{"formula": "Al3B2As5", "sg": "R3m", "case": "+2.4% biaxial strain in the (10-10) plane", "xc": "PBEsol", "calculated smallest direct gap [eV]": 0.315}
{"formula": "NbTaK2O6", "sg": "Imm2, No. 44", "case": "+2% biaxial strain in the (010) plane", "xc": "DD-r2SCANH+SOC", "calculated smallest direct gap [eV]": 4.550}
{"formula": "HgLi4Sb2", "sg": "R-3m, No. 166", "xc": "r²SCAN", "calculated smallest direct gap [eV]": 1.177}
{"formula": "Pb6SSe5", "sg": "C2/m, No. 12", "xc": "r2SCANh", "calculated smallest direct gap [eV]": 0.914}
{"formula": "InAuBa2O4", "sg": "P4/mmm, No. 123", "xc": "HSE03", "calculated smallest direct gap [eV]": 3.014, "median energy of the optical transitions [eV]": 8.258}
{"formula": "OsCa2O6", "sg": "P-3, No. 147", "xc": "LDA", "calculated smallest direct gap [eV]": 0.958}
{"formula": "Al2In5P4As3", "sg": "R3m, No. 160", "case": "+1.6% biaxial strain in the (0001) plane", "xc": "WC", "calculated smallest direct gap [eV]": 0.461}
{"formula": "Bi4Sr4Rb3K", "sg": "I4mm, No. 107", "case": "+3.6% biaxial strain in the (001) plane, other dimensions held", "xc": "HSE06", "calculated smallest direct gap [eV]": 1.146, "energy relative to the unstrained cell [meV/atom]": 11.32, "mean in-plane stress, positive in tension [GPa]": 0.976}
{"formula": "Na2LaAgI6", "sg": "P-3m1", "xc": "r²SCAN", "calculated smallest direct gap [eV]": 3.247}
{"formula": "InCd2AgS4", "sg": "I-42m, No. 121", "case": "at 1.5 GPa", "xc": "PBE0", "calculated smallest direct gap [eV]": 2.468}
{"formula": "rhombohedral tricalcium silicate", "case": "-3.6% biaxial strain in the (10-10) plane, other dimensions held", "xc": "HSE06", "calculated smallest direct gap [eV]": 4.893}
{"formula": "Al4PAs2Sb", "sg": "I-42m, No. 121", "xc": "HISS+SOC", "calculated smallest direct gap [eV]": 1.994}
{"formula": "Au2CaGeS4", "sg": "I222, No. 23", "xc": "LDA", "remark": "doubtful: it relaxed to a cell whose proportions differ from the given one's by over 8%", "calculated smallest direct gap [eV]": 0.555}
{"formula": "Au2BaSiTe3Se", "sg": "P1, No. 1", "case": "+1.6% uniaxial strain along [100]", "xc": "evGW0@r2SCAN", "calculated smallest direct gap [eV]": 1.734}
{"formula": "aluminum niobate", "sg": "I4_1md, No. 109", "xc": "B3PW91", "calculated smallest direct gap [eV]": 3.944}
{"formula": "wurtzite SiGe", "sg": "P63mc", "case": "at 6 GPa", "xc": "PBEsol", "calculated smallest direct gap [eV]": 0.589}
{"formula": "Na3H2At", "sg": "I4/mmm, No. 139", "case": "+2% biaxial strain in the (001) plane", "xc": "HSE06", "calculated smallest direct gap [eV]": 4.361}
{"formula": "Al5P4As", "sg": "I-4m2, No. 119", "xc": "HSE06", "calculated smallest direct gap [eV]": 2.352}
{"formula": "BaGaBi", "sg": "P3m1", "xc": "HSE12s", "calculated smallest direct gap [eV]": 0.715}
{"formula": "Li5PS", "sg": "P4/mmm, No. 123", "xc": "DD-r2SCANH", "calculated smallest direct gap [eV]": 3.418}
{"formula": "Sc2Sr3O5Te", "sg": "P4/mmm, No. 123", "xc": "HSE06", "calculated smallest direct gap [eV]": 3.363, "median energy of the optical transitions [eV]": 7.795}
{"formula": "YCsS2", "sg": "P6_3/mmc, No. 194", "xc": "HISS", "calculated smallest direct gap [eV]": 4.271}
{"formula": "tin sesquioxide", "sg": "C2/m, No. 12", "case": "+2% biaxial strain in the (001) plane, other dimensions held", "xc": "HSE06+D3(BJ)", "calculated smallest direct gap [eV]": 2.717, "energy relative to the unstrained cell [meV/atom]": 6.518, "mean in-plane stress, positive in tension [GPa]": 3.172}
{"formula": "Al5P2As2Sb", "sg": "R3m", "xc": "r2SCAN+D3(BJ)-ATM", "calculated smallest direct gap [eV]": 1.242}
{"formula": "ZnBa2O3", "sg": "Pnma, No. 62", "xc": "HSE06", "calculated smallest direct gap [eV]": 4.152}
{"formula": "AlTlPAs", "sg": "R3m, No. 160", "xc": "HSE03", "calculated smallest direct gap [eV]": 0.672}
{"formula": "Zr3S3SeTe2", "sg": "Cm", "case": "-3% biaxial strain in the (001) plane", "xc": "r²SCAN", "calculated smallest direct gap [eV]": 0.316}
{"formula": "2H-tungsten diselenide", "case": "+2.25% shear strain between [1-100] and [11-20]", "lab value": "unstrained WSe2 (2H, P63/mmc): smallest direct gap = 1.73 eV", "xc": "rVV10", "calculated smallest direct gap [eV]": 1.411}
{"formula": "ZnMg3O4", "sg": "Pm-3m, No. 221", "case": "-4.5% uniaxial strain along [111], other dimensions held", "xc": "WC", "calculated smallest direct gap [eV]": 3.411}
{"formula": "zinc sulfide", "sg": "P3m1, No. 156", "case": "+3.6% shear strain between [0001] and [1-100]", "lab value": "unstrained ZnS (sphalerite, F-43m): band gap = 3.7 eV (0 K)", "xc": "GW (G₀W₀@r2SCAN)", "calculated smallest direct gap [eV]": 3.587}
{"formula": "strontium gallium tantalate", "sg": "C2/m, No. 12", "case": "on the lattice of Sr2InTaO6", "xc": "HSE06", "calculated smallest direct gap [eV]": 5.431}
{"formula": "VTl3Se4", "sg": "I-43m, No. 217", "xc": "HSE06", "calculated smallest direct gap [eV]": 2.470}